First-principles data

crystal  space group  case  theory  remark  magnetization M [μB/atom]  experimental value
MnCoNi4  Pmmm  -  MS-PBEl  -  1.33  -
MnCo5Ni2  I4/mmm  -  r2SCAN  -  1.76  -
L12 MnNi3  Pm-3m  +2% uniaxial strain along [001], other dimensions held  TM  -  1.30  unstrained Ni0.75Mn0.25 (Pm-3m): saturation moment per atom = 1.02 μB (atomically ordered)
FeGe2  I4/mcm  under uniaxial strain of -2.4% in the [001] direction, other dimensions fixed  r2SCAN+rVV10  -  0.53  -
NbV3C2N2  Pmm2  -  rVV10  -  0.05  -
InTiAg2O4  C2/m  -  N12  not the ground state  0.00  -
Ga2Ni3Mn  P-3m1  under biaxial strain of -1.5% in the (0001) plane  r2SCAN  -  0.76  -
NbIrTiAl  F-43m  -  PBEsol  not the ground state  0.50  -